Ca2AsCl (P3m1), Cu substituting for Ca (6-fold site), under +1.5% of biaxial strain in the (0001) plane (on the ordered crystal's own axes), 1 in 18 / HSE06 (remark: doubtful) / total magnetic moment per cell 1 μ_B
BaCa2Ta3O9 (P-3m1) / SevenNet-l3i5 (machine-learned potential) (remark: doubtful: the cell and its end members may not have kept one structure) / enthalpy of mixing ΔH_mix from the Pm-3m end members BaTaO3 and CaTaO3 -1.657 meV/atom
MnCoB4 (Pmm2) / PET-OMat-S (machine-learned potential) (remark: without LO-TO splitting) / highest phonon wavenumber at q = 0 (without LO–TO splitting) 849 cm-1
Al6 Hf1 Zr1 (Cmcm) / r2SCAN / heat of formation -0.49 eV atom⁻¹
Au2 Bi1 In1 Sb2 (R3m), (11-20) face, film thickness 4.6 Å / PBE / calculated min. direct gap 0.598 eV
Au1 Co1 Ge2 Ti2 (Pmn2_1), silver substitutional on gold (Ag_Au), 1 out of 4 / PET-OMat-S (machine-learned potential) / ΔE_sub 0.54 eV
Au1 Li1 Te4 (P2/c), (010) face, film thickness 4.4 Å / PBE / VBM depth below vacuum 4.97 eV
Sc4AlGaN6 (C2/m), (010) surface, 9.2 Å film / r²SCAN+D3(BJ) / surface energy 3.10 J/m^2
Al1 Ga1 In2 O6 (Cm) / SevenNet-l3i5 (machine-learned potential) / heat of formation -1.99 eV atom⁻¹
VCoNiSi6 (I4mm), (100) surface, 7.2 Å film / PBE / DOS within ~0.2 eV of EF 0.474 states/eV per atom
MgZnO2 (Cm), (010) surface, 8.2 Å film / MACE-MPA-0 (machine-learned potential) / surface energy 1.14 J/m^2
Ga3 In1 O6 (R3) / PBEsol / average volume per atom 10.4 Å³ per atom
Ba3HfTi2O9 (Cm), neutral Ba vacancy (site 1 of 3), 30-atom cell / PBEsol / avg. 1NN radial relaxation around the defect (+ outward, − inward) 0.024 Å / largest displacement of a host atom 0.165 Å
4H-stannic sulfide, nanosheet, 1 ML / HSEsol / electron affinity (EA) 5.03 eV; vs measured: SnS2 (P-3m1): electron affinity = 4.24 eV
LiNbO3-type lithium metatantalate, mercury substitutional on lithium (Hg_Li), 1 out of 14 / PBE / calculated maximum gap around the Fermi energy 2.871 eV / calculated E_LUMO − E_HOMO 0.324 eV; vs measured: undoped LiTaO3 (R3c): band gap = 4.7 eV
Al1 In1 Sb2 (I-42d), (110) face, film thickness 4.5 Å / HSE06@PBE / calculated min. direct gap 1.924 eV